First-principles data

Ga2Al3As3Sb2 (Imm2), (100) surface, 8.3 Å film; PET-OMAD-S (machine-learned potential); surface energy 0.63 J/m2
Ca$_{3}$N$_{6}$YZr$_{2}$ (010) surface (C2/m, #12), 10.0 Å film; LDA (remark: doubtful: it includes the strain energy of another functional's geometry); surface energy 2.30 J/m2
Ag$_{4}$Al$_{7}$ (001) surface (C2/m, #12), 19.7 Å film; r2SCAN; density of states within about 0.2 eV of the Fermi level 0.307 states/eV per atom
AgBaMg (001) surface (Pnma, #62), 13.5 Å film; HSE06; theoretical band gap 0.00 eV
FeIrCo4 (Pmmm), (110) surface, 4.1 Å film; r2SCAN (remark: not the ground state); work function 5.00 eV
Mn$_{3}$O$_{8}$Te (C2/m, #12); r2SCAN (remark: not the ground state); density of states within about 0.4 eV of the Fermi level 0.142 states/eV per atom; spin polarisation near the Fermi level 97.60 %; largest spin moment on one atom 3.370 μB
6H-carborundum (P6$_{3}$mc, #186), Be dopant on a Si site (Be$_\text{Si}$) (site 3 of 3), 1 in 24; SCAN+rVV10 (remark: doubtful: it includes the strain energy of another functional's geometry); substitution energy 3.78 eV
Ga$_{5}$In$_{3}$S$_{4}$Se$_{4}$ (P3m1, #156); MS1; theoretical widest gap near the Fermi level 1.217 eV; theoretical gap between filled and empty levels 1.217 eV
NbPd$_{12}$Sc$_{3}$ (P4/mmm, #123), neutral Sc antisite on the Pd site (Sc$_\text{Pd}$) (site 1 of 5), 32-atom cell; r2SCAN; density of states within about 0.4 eV of the Fermi level 0.368 states/eV per atom
hafnium(III) nitride (11-20) surface (P6$_{3}$/mmc, #194), 7.9 Å film; HSE06; density of states within about 0.2 eV of the Fermi level 0.223 states/eV per atom
ZrPt7Ge2 (I4/mmm), (100) surface, 4.0 Å film; PBEsol; density of states within about 0.2 eV of the Fermi level 0.629 states/eV per atom
F$_{6}$FrNb (11-20) surface (R-3, #148), 12.2 Å film; HSE06; electron affinity 3.60 eV